DFT results

According to phonons alone in r2SCAN, at 300 K, C40 niobium disilicide has a mean free path of electrons at 300 K in r2SCAN of 8.0 nm.